First-principles data

| formula | case | functional | remark | free-surface segregation energy from an interstitial site in bulk WSi2 (negative if bound) (solute at its most stable site on either fracture surface) [eV] |
|---|---|---|---|---|
| B in an interstitial site of the (112) symmetric tilt grain boundary about [1-10] in C11b WSi<sub>2</sub> | area per solute atom of 0.82 nm² | r2SCAN | not checked against measurements | -2.47 |